Computed values

Task: estimate the optB86b-vdW result for Pb4SeTe3 (C2/m).
Answer: computed minimum direct energy gap 0.697 eV

Q: What does LDA give for ClO4Tl (F-43m, cubic) (ε_biax = +2.25% in the (110) plane)?
A: The strain-induced change in total energy is 2.218 meV per atom and the half-trace of the in-plane stress tensor (compression negative) is 0.898 GPa.